clean Cu(111), reaction SiMe3(NEt2) → C7H18NSi* + H* (by C-H scission; SiMe3(NEt2) = (diethylamino)trimethylsilane), 0.88 nm² cell, gas at 10 Pa
functional: transition-state theory on rev-vdW-DF2//r2SCAN+rVV10
remark: this method missed its lab check on sticking probabilities
Arrhenius activation energy for reaction from the adsorbed state (250 °C): 0.53 eV
base-10 logarithm of the unimolecular rate constant from the adsorbed state in s⁻¹ at 250 °C: 7.6
log k$_b$ (base 10, backward reaction, s⁻¹) at 250 °C: 12.5
log10 of the reaction probability at 250 °C: -4.1

clean Ru(0001), reaction Ru(tmm)(CO)3 → C7H5O3Ru* + H* (by C-H scission; Ru(tmm)(CO)3 = tricarbonyl(trimethylenemethane)ruthenium), 1.01 nm² cell, gas at 10 Pa
functional: transition-state theory on rev-vdW-DF2//r2SCAN+rVV10
remark: this method missed its lab check on sticking probabilities; the adsorbed molecule has a nearly broken bond; with estimated vibrations
Arrhenius activation energy for reaction from the adsorbed state (250 °C): 0.59 eV
base-10 logarithm of the unimolecular rate constant from the adsorbed state in s⁻¹ at 250 °C: 8.1

bare TiN(100) surface, reaction [C2F3O2]* + Ru(EtCp)2 → EtCp* + [C2F3O2]Ru(EtCp)* (Ru(EtCp)2 = bis(ethylcyclopentadienyl)ruthenium) at a full inhibitor layer of CF3COOH (bound by CF3COOH → C2O2F3* + ½ H2; 5.6 per nm²), less one molecule per cell,, 1.78 nm² cell, gas at 10 Pa
functional: transition-state theory on r2SCAN+rVV10
remark: not checked against measurements; a lower path may exist; from a constrained structure, not a true saddle; with estimated vibrations
Arrhenius activation energy for reaction from the adsorbed state (250 °C): 4.89 eV
log10 of the forward prefactor in s⁻¹ at 250 °C, with the adsorbed state as the initial state: 13.5
base-10 logarithm of the unimolecular rate constant from the adsorbed state in s⁻¹ at 250 °C: -33.6
log10 of the reaction probability at 250 °C: -46.4

amorphous Si$_2$N$_2$O (1.7 NH$_2$/nm², 3.4 OH/nm², 3.4 NH/nm²), reaction O-H* + BCl3 → O-BCl2* + HCl, 1.18 nm² cell, gas at 10 Pa
functional: transition-state theory on HSE06-D3(BJ)//r2SCAN+rVV10
remark: r2SCAN+rVV10 missed its lab check on sticking probabilities; a lower path may exist; a proton moves first, over the path's highest saddle; includes a surface proton's move; its edge-sharing tetrahedra may be unusually reactive; one patch of a glass that a learned potential made; the slab has a lower form
Arrhenius activation energy for reaction from the adsorbed state (250 °C): 0.31 eV
base-10 logarithm of the unimolecular rate constant from the adsorbed state in s⁻¹ at 250 °C: 10.3

a-SiO$_2$ slab with 4.1 surface OH per nm², reaction O-H* + Hf(NMe2)4 → O-Hf(NMe2)3* + HNMe2 (Hf(NMe2)4 = tetrakis(dimethylamido)hafnium) at a full inhibitor layer of 2,2,6,6-tetramethyl-3,5-heptanedione (enol) (bound by Hthd + OH* → C11H19O2* + H2O; 1.4 per nm²), less one molecule per cell,, 1.45 nm² cell, gas at 10 Pa
functional: transition-state theory on optB88-vdW//r2SCAN+rVV10
remark: not checked against measurements; from a constrained structure, not a true saddle; one patch of a glass that a learned potential made; the slab has a lower form; with estimated vibrations
Arrhenius activation energy for reaction from the adsorbed state (250 °C): 0.10 eV
base-10 logarithm of the unimolecular rate constant from the adsorbed state in s⁻¹ at 250 °C: 12.1
log10 of the reaction probability at 250 °C: 0.0

amorphous HfO2 with 6.7 OH per nm², reaction OH* + MeSH → SMe* + H2O (MeSH = methanethiol), 1.19 nm² cell, gas at 10 Pa
functional: transition-state theory on r2SCAN+rVV10
remark: this method missed its lab check on sticking probabilities; an unconfirmed saddle; one patch of a glass that a learned potential made; the saddle may be that of another motion; with estimated vibrations
Arrhenius activation energy for reaction from the adsorbed state (250 °C): 0.40 eV
log10 of the forward prefactor in s⁻¹ at 250 °C, with the adsorbed state as the initial state: 13.5
base-10 logarithm of the unimolecular rate constant from the adsorbed state in s⁻¹ at 250 °C: 9.6
log10 of the reaction probability at 250 °C: -2.2

clean Mo(110), reaction Ru(tmm)(CO)3 → C7H5O3Ru* + H* (by C-H scission; Ru(tmm)(CO)3 = tricarbonyl(trimethylenemethane)ruthenium) at a full inhibitor layer of acetylacetone (enol) (bound by Hacac → C5H7O2* + ½ H2; 3.3 per nm²), less one molecule per cell,, 1.54 nm² cell, gas at 10 Pa
functional: transition-state theory on r2SCAN+rVV10
remark: not checked against measurements; with estimated vibrations
Arrhenius activation energy for reaction from the adsorbed state (250 °C): 0.80 eV
log10 of the forward prefactor in s⁻¹ at 250 °C, with the adsorbed state as the initial state: 13.1
base-10 logarithm of the unimolecular rate constant from the adsorbed state in s⁻¹ at 250 °C: 5.4
log k$_b$ (base 10, backward reaction, s⁻¹) at 250 °C: 1.6
log10 of the reaction probability at 250 °C: -6.7

clean W(110), reaction [C5H7O2]* + AlMe2(OiPr) → Me* + [C5H7O2]AlMe(OiPr)* (AlMe2(OiPr) = isopropoxodimethylaluminium) at a full inhibitor layer of acetylacetone (enol) (bound by Hacac → C5H7O2* + ½ H2; 2.7 per nm²), 1.48 nm² cell, gas at 10 Pa
functional: transition-state theory on rev-vdW-DF2//r2SCAN+rVV10
remark: not checked against measurements; from a constrained structure, not a true saddle; with estimated vibrations
Arrhenius activation energy for reaction from the adsorbed state (250 °C): 0.90 eV
base-10 logarithm of the unimolecular rate constant from the adsorbed state in s⁻¹ at 250 °C: 2.0
log k$_b$ (base 10, backward reaction, s⁻¹) at 250 °C: 4.6
log10 of the forward rate per site in s⁻¹ at 250 °C, ignoring the reverse reaction: -7.5

amorphous Si$_3$N$_4$ surface with 4.3 NH$_2$ nm⁻² and 4.3 NH nm⁻², reaction CoCp(CO)2 → Co(C5H5)(CO)* + CO (CoCp(CO)2 = dicarbonyl(cyclopentadienyl)cobalt), 1.16 nm² cell, gas at 10 Pa
functional: transition-state theory on HSE06-D3(BJ)//r2SCAN+rVV10
remark: r2SCAN+rVV10 missed its lab check on sticking probabilities; a spin crossing wasn't calculated; its edge-sharing tetrahedra may be unusually reactive; its electronic state is in doubt; one patch of a glass that a learned potential made; the slab has a lower form; with estimated vibrations
Arrhenius activation energy for reaction from the adsorbed state (250 °C): 1.16 eV
base-10 logarithm of the unimolecular rate constant from the adsorbed state in s⁻¹ at 250 °C: 0.0
log k$_b$ (base 10, backward reaction, s⁻¹) at 250 °C: 10.1
log10 of the reaction probability at 250 °C: -10.3

a-Al$_2$O$_3$ slab with 7.2 surface OH per nm², reaction [C5H9O2]* + Mo(CO)6 → [C5H9O2]Mo(CO)5* + CO at a full inhibitor layer of pivalic acid (bound by tBuCOOH + OH* → C5H9O2* + H2O; 3.6 per nm²), less one molecule per cell,, 1.11 nm² cell, gas at 10 Pa
functional: transition-state theory on optB88-vdW//r2SCAN+rVV10
remark: not checked against measurements; one patch of a glass that a learned potential made; the slab has a lower form; with estimated vibrations
Arrhenius activation energy for reaction from the adsorbed state (250 °C): 1.74 eV
base-10 logarithm of the unimolecular rate constant from the adsorbed state in s⁻¹ at 250 °C: -4.5
log k$_b$ (base 10, backward reaction, s⁻¹) at 250 °C: 7.9
activation energy from the local Arrhenius slope for gaseous product desorption at 250 °C: 0.36 eV
log10 of the desorption rate constant of the gaseous product in s⁻¹ at 250 °C: 12.2
log10 of the reaction probability at 250 °C: -15.2

AlN(0001) with 0.75 ML NH$_2$ + 0.25 ML NH$_3$ on the surface Al atoms, reaction NH2* + aniline → NHPh* + NH3, 1.00 nm² cell, gas at 10 Pa
functional: transition-state theory on optB88-vdW//r2SCAN+rVV10
remark: r2SCAN+rVV10 missed its lab check on sticking probabilities; a higher saddle may lie on the way; the polar slab has an unscreened field; the saddle may be that of another motion
Arrhenius activation energy for reaction from the adsorbed state (250 °C): 1.76 eV
base-10 logarithm of the unimolecular rate constant from the adsorbed state in s⁻¹ at 250 °C: -4.9
log k$_b$ (base 10, backward reaction, s⁻¹) at 250 °C: 4.4
log10 of the reaction probability at 250 °C: -15.5

Si(100)-2×1:H, with a single H on every dimer atom, reaction Si-H* + Si3H8 → Si-SiH3* + SiH3(SiH3), 1.18 nm² cell, gas at 10 Pa
functional: transition-state theory on optB88-vdW//r2SCAN+rVV10
remark: r2SCAN+rVV10 missed its lab check on sticking probabilities
Arrhenius activation energy for reaction from the adsorbed state (250 °C): 2.23 eV
base-10 logarithm of the unimolecular rate constant from the adsorbed state in s⁻¹ at 250 °C: -8.8
log k$_b$ (base 10, backward reaction, s⁻¹) at 250 °C: -9.7
log10 of the reaction probability at 250 °C: -21.1

bare C54-TiSi2(001), reaction MoCl5 → MoCl3* + Cl* + Cl* (in which further bonds part too), 1.57 nm² cell, gas at 10 Pa
functional: transition-state theory on rev-vdW-DF2//r2SCAN+rVV10
remark: this method missed its lab check on sticking probabilities; other bonds change too; the slab has a lower form
Arrhenius activation energy for reaction from the adsorbed state (250 °C): 0.22 eV
base-10 logarithm of the unimolecular rate constant from the adsorbed state in s⁻¹ at 250 °C: 10.6
log k$_b$ (base 10, backward reaction, s⁻¹) at 250 °C: 5.6
log10 of the reaction probability at 250 °C: 0.0

amorphous TiO2 with 4.1 OH per nm², reaction O-H* + Ru(tmm)(CO)3 → O-Ru(CO)3(tmm·H)* (Ru(tmm)(CO)3 = tricarbonyl(trimethylenemethane)ruthenium) at a full inhibitor layer of aniline (bound by aniline + OH* → C6H6N* + H2O; 2.7 per nm²), less one molecule per cell,, 1.46 nm² cell, gas at 10 Pa
functional: transition-state theory on HSE06-D3(BJ)//r2SCAN+rVV10
remark: not checked against measurements; an unconfirmed saddle; one patch of a glass that a learned potential made; with estimated vibrations
Arrhenius activation energy for reaction from the adsorbed state (250 °C): 0.95 eV
base-10 logarithm of the unimolecular rate constant from the adsorbed state in s⁻¹ at 250 °C: 3.7
log k$_b$ (base 10, backward reaction, s⁻¹) at 250 °C: 3.2
log10 of the forward rate per site in s⁻¹ at 250 °C, ignoring the reverse reaction: -2.7